Calculated properties

formula  theory  specific resistance [fΩ m²]
W Σ13(510) GB + Si_i (site 1) + W vacancy (loose site)  r²SCAN (our DFT code, on a learned potential's structure, transmission mesh ang: 180)  1.533
Σ5 (310) boundary in copper  LDA (SIESTA, unrelaxed, basis: double-ζ polarised, transmission mesh ang: 130)  0.1519
a Σ3(112) grain boundary in W with H in hole 1 and H in hole 3  LDA (CP2K, on a learned potential's structure)  1.131
(10-11) grain boundary in Ru with B at interstitial sites 1 and 3  LDA (CP2K, on a learned potential's structure)  0.7194
Ru (10-11) GB with O_i at site 1 in a 2× cell  r²SCAN (CP2K, on a learned potential's structure)  0.5727
Σ9(221) boundary in copper with carbon in interstices 1 and 3 and the host atoms at the spacious and tightly packed sites replaced by carbon and sulfur respectively  r²SCAN (CP2K, on a learned potential's structure)  2.037
clean Co Σ3(111) GB  r²SCAN (our DFT code, on a learned potential's structure, mesh ang: 32, transmission mesh ang: 200)  0.2193
a Σ3(112) grain boundary in Ir with B in hole 1  LDA (SIESTA, on a learned potential's structure, basis: double-ζ polarised)  0.503
O-decorated Σ3(112) GB in Ir (interstitial position 1)  LDA (SIESTA, on a learned potential's structure, single-ζ)  0.6109
Σ9(221) copper grain boundary containing an interstitial oxygen impurity at position 1  LDA (SIESTA, on a learned potential's structure, single-ζ)  0.8304
variant 2 of the Ru (20-23) GB  r²SCAN (our DFT code, on a learned potential's structure)  0.7029
second variant of the Σ5 (100) twist boundary in molybdenum with the compressed atom removed  LDA (SIESTA, on a learned potential's structure, basis: double-ζ polarised, transmission mesh ang: 130)  0.9107
a Σ17(410) grain boundary in Mo, second form, with S for its roomy atom and S for its tight atom  LDA (SIESTA, on a learned potential's structure, single-ζ)  0.9552
Σ13(510) grain boundary in copper with carbon segregated to interstitial site 2  LDA (CP2K, on a learned potential's structure, transmission mesh ang: 180)  0.4002
a Σ27(115) grain boundary in Cu with S for its tight atom  LDA (SIESTA, on a learned potential's structure, single-ζ)  0.769
a Σ5(310) grain boundary in W with B in hole 1  LDA (SIESTA, unrelaxed, minimal basis)  0.6577